[r²SCAN+rVV10] AuSeO3 (P-1, triclinic): rigidity modulus = 15 GPa, Young's modulus of elasticity = 39 GPa
[DFT (r2SCAN)] Sc2Hf2N3 (C2/m, monoclinic): rigidity modulus = 131 GPa, Young's modulus of elasticity = 320 GPa
[DFT (r2SCAN)] Ba3PtO4 (I4/mmm): rigidity modulus = 33 GPa, Young's modulus of elasticity = 89 GPa
[DFT (r2SCAN)] HfVO4 (Cmmm, orthorhombic): rigidity modulus = 117 GPa, Young's modulus of elasticity = 303 GPa